formula, space group, system, functional, remark, result
monoclinic ZrO2, -, "Al(Zr)–F(O) center, most stable configuration of each charge state", DFT (r2SCAN), not checked against measurements, relaxation volume (charge 0) -2.5 Å³; slope of the formation energy with tensile biaxial strain in the (001) plane (charge 0) 147 meV/%; slope of the formation energy with tensile strain under uniaxial stress along [100] (charge 0) 12 meV/%
Cu, Fm-3m, "solute Mn on the (111) surface, unreconstructed stepped (332) surface, 11.7 Å wide terraces, close-packed B steps with triangular microfacets, decorated with one Mn adatom every 7.6 Å along the edge", DFT-PBEsol, -, magnetic moment of Mn 4.1 μB
3C-SiC, F-43m, "interstitial B, charge +3, no free-carrier scattering, 1e20 defects/cm³", HSE06 (partly with r2SCAN force constants) + T-matrix and Boltzmann transport, the same calculation in r2SCAN missed its lab check on dopants that give free carriers; the defect's scattering is probably a little low; may not be converged in the phonon mesh, reduction of the lattice thermal conductivity at 300 K 33 %; added thermal resistivity at 300 K 0.91 m K/kW
Si-I, -, "Ti(Si) center, charge -1, spin 1/2, about D2d symmetry, nucleus: Si with 4 Si at 2.35 to 2.36 Å, 5.95 Å from the atom with the most spin, mean of 4 alike", hybrid DFT (HSE06), sensitive to the k-mesh, net spin on the atom (in its Voronoi cell) -0.002 electrons; net p spin on the atom (in its PAW sphere) -0.001 electrons
amorphous Al2O3 with 7.2 OH per nm², -, "reaction MoF6 → MoF5* + F* at a full inhibitor layer of ethanol (bound by EtOH + OH* → C2H5O* + H2O; 5.4 per nm²), less one molecule per cell,, 1.11 nm² cell", optB88-vdW//r2SCAN+rVV10, not checked against measurements; one patch of a glass that a learned potential made; other bonds change too; the slab has a lower form, reaction energy (from the separated reactants to the adsorbed products) -1.07 eV
monoclinic HfO2(-111) after fluorination to a coverage of 18.3 F/nm², -, "one impact of a neutral 25 eV Ar atom, incident along the normal, aimed at a point 0.1 Å from the highest atom, which is F, on a line that passes 0.08 Å from F 1.8 Å above the top and 0.69 Å from Hf at the top, slab at 0 K", RPBE molecular dynamics, "not checked against measurements; the slab relaxed to another structure in this functional; one trajectory, not a mean", kinetic energy of the reflected Ar 0.58 eV; share of its energy that the reflected Ar keeps 2.3 %
interstitial Al in a-SiCN:H with 39 at.% H, -, "q = +2, midgap Fermi level, mean over the most stable site in each supercell", PBEsol on r2SCAN geometries, not checked against measurements; the glass is a bond-switching model; charge or spin leaves the guest in some cells; the glass settled further in some cells, solution energy (against bulk Al) 2.78 eV; solution energy (against a free Al atom) -1.03 eV
polar orthorhombic (Pca21) ZrO2 with Lu on 6.25% of the cation sites and compensating vacancies on 1.56% of the O sites, -, "stress-free, one quasi-random Zr30Lu2O63 cell, uniform polarization reversal with the polar and spacer layers swapping roles", r2SCAN+rVV10, -, volume per cation site (at the transition state) 34.15 Å³; computed band gap (at the transition state) 4.07 eV